Simulation summary

Ti$_{2}$Co$_{3}$NiSiGe$_{3}$ (space group P1, #1) (uniaxial strain ε = +2% along [100]) was studied in HSE06 hybrid DFT, where its atomic volume equals 13.4 Å3/atom. Ta$_{8}$Ni$_{3}$Pt (space group I4/m, #87) was studied in r2SCAN meta-GGA, where its atomic volume equals 16.0 Å3/atom. Within DFT (PBEsol), FeCo$_{2}$Ga$_{4}$ (space group I4/mmm, #139) (+2.4% (001) biaxial strain) is found to have an atomic volume of 13.0 Å3/atom. Within r2SCAN+D3(BJ), NbSn$_{2}$Te$_{6}$ (space group C2/m, #12) is found to have an atomic volume of 30.9 Å3/atom. Within DFT (PBEsol), Fe$_{3}$Co$_{4}$Pt$_{3}$ (space group P3m1, #156) is found to have an atomic volume of 12.5 Å3/atom. Within PET-OMAD-S (machine-learned potential), Ga4AlAs2Sb3 (space group Imm2) is found to have an atomic volume of 26.2 Å3/atom. Cd2Zn2SeTe3 (space group P3m1) was studied in DFT (PBEsol), where its atomic volume equals 29.3 Å3/atom. Within optB86b-vdW, USn (space group R-3m, #166) is found to have an atomic volume of 23.3 Å3/atom.